Calculated properties

the reaction SiCl(CH3)3* → Si(CH3)3* + Cl* on Ru(0001) by RPBE//rev-vdW-DF2 (remark: not checked against measurements) → reaction energy E$_{rxn}$, non-interacting separate adsorbates -0.53 eV